First-principles data

crystal; system; functional; remark; initial-state O 1s core-level binding energy shift relative to the O average in the defect-free film [eV]; initial-state O 1s core-level binding energy shift relative to the same atom in the defect-free structure [eV]
InGaZnO₄ (amorphous, quench rate = 270 K/ps); "O atom (bonded to 1 In, 1 Ga and 1 Zn; 2.71 Å from the defect) at an O vacancy holding two H (charge 0; as two H on metals; the missing O was bonded to 3 Zn; nearest metals Zn at 1.6 Å, Zn at 2.1 Å, Zn at 2.3 Å, Zn at 3.1 Å and In at 3.7 Å)"; r2SCAN; "not checked against measurements; a learned potential made the glass; with the core hole its sign may differ"; -0.39; 0.03